Calculated properties

According to PW91, Mg substituting for Ag in AgCuIn4 in I422 (1 in 4) has a density of states within about 0.4 eV of the Fermi level of 0.385 states/eV per atom.
At the SevenNet-0 (machine-learned potential) level, Sr₂TiNbO₆ in Fm3̄m, no. 225 shows a formation energy of -2.99 eV/atom.
At the DFT (PBEsol) level, the Ta₃CN₂(010) surface in Amm2, no. 38 (18.3 Å thin film) shows a surface energy of 3.50 J/m2.
At the PW91 level, the (11-20) surface of hcp Fe in P63/mmc (6.1 Å film) (remark: doubtful) shows a density of states within about 0.2 eV of the Fermi level of 2.154 states/eV per atom.
According to DFT (PBEsol), GeSiCSn in P3m1, no. 156 has a density of states within about 0.2 eV of the Fermi level of 0.077 states/eV per atom.
According to SevenNet-0 (machine-learned potential), KAgNa₂Ti₂O₆ in C2, no. 5 (remark: doubtful: the cell and its end members may not have kept one structure) has an energy of mixing from KNaTiO3 and AgNaTiO3 in the C2/c structure of 1.997 meV/atom.
According to DFT (PBE), the (010) surface of FeCoNi in Imm2 (8.8 Å film) has a work function of 4.22 eV.
At the DFT (r2SCAN) level, ScAlN2 in Cm shows a shortest distance between two atoms of 1.857 Å.
At the DFT (PBEsol) level, K₂AgBiSb₂ in P4̄m2, no. 115 shows a lattice constant a of 4.905 Å and a lattice constant c of 8.235 Å.
According to PBE+D3(BJ), TaWSSe₃ in P3m1, no. 156 has a lattice constant a of 3.319 Å and a lattice constant c of 12.55 Å.
At the DFT (PBEsol) level, WC-type molybdenum mononitride in P6̄m2, no. 187 shows a density of states within about 0.2 eV of the Fermi level of 0.530 states/eV per atom and a mean Fermi velocity of 6.413 10⁵ m/s.
At the PBE+D3(BJ) level, ordered GaTe₀.₂₅Se₀.₅S₀.₂₅ in P3m1, no. 156 shows an elastic constant C13 of 12.43 GPa, an elastic constant C33 of 35.98 GPa and an elastic constant C44 of 11.85 GPa.
According to DFT (PBEsol), the Ga_{Al}⁰ defect (site 2 of 2) in ordered Ga₀.₅AlIn₀.₅O₃ in R3, no. 146 (40-atom supercell, elemental reference states) has a formation energy of 2.86 eV.
At the DFT (PBEsol) level, TaNb2CN2 in Immm shows a volume of 10.7 Å³/atom.
According to LAK, Zn₃Ag₅ in Amm2, no. 38 (remark: doubtful: it includes the strain energy of another functional's geometry) has a formation energy of 0.08 eV/atom.
According to PET-MAD-S 1.6 (machine-learned potential), the hcp ruthenium metal(101̄0) surface (9.4 Å thin film) has a surface energy of 3.03 J/m2.
According to r²SCAN+SOC, the (11-20) surface of ZrWC2 in P-6m2 (9.3 Å film) has a calculated band gap of 0.00 eV.
According to PET-MAD-S 1.6 (machine-learned potential), the D019 Ti₃Sn(0001) surface (4.7 Å thin film) has a surface energy of 1.66 J/m2.
At the DFT (PBEsol) level, the ordered ZnS₀.₅Se₀.₅(112̄0) surface in R3m, no. 160 (7.8 Å thin film) shows an ionization potential of 5.87 eV.
At the DFT (PBE) level, the N_{O} defect (4-fold site) in yttrium niobate in P2/c, no. 13 (1/16 substitution) shows a substitution energy of 5.11 eV.
At the DFT (PBEsol) level, ordered Sn₀.₅Ge₀.₅S₀.₅Te₀.₅ in R3m, no. 160 shows a lattice constant a of 4.106 Å, a lattice constant c of 20.48 Å, a density of 5.849 g/cm³, a mean distance to the nearest neighbour of 2.784 Å and a shortest distance between two atoms of 2.740 Å.
According to MACE-MPA-0 (machine-learned potential), the Te_{S} defect in Ta₅AuS in F4̄3m, no. 216 (1/4 substitution) has a substitution energy of 3.16 eV.
According to RPBE, a neutral Pb vacancy in Ru4Pb4O13 in I-4m2 (42-atom cell, from the pure elements) (remark: doubtful: it includes the strain energy of another functional's geometry) has a formation energy of 1.17 eV.
According to PBE+D3(BJ), Au in Fm-3m has a density of states within about 0.4 eV of the Fermi level of 0.304 states/eV per atom, a Drude plasma energy (mean over directions) of 8.924 eV and a resistivity times mean free path, ρλ (mean over directions) of 8.424 10⁻¹⁶ Ω m². In experiments on it, the plasma energy is 9 eV (approximate, Drude plasma energy).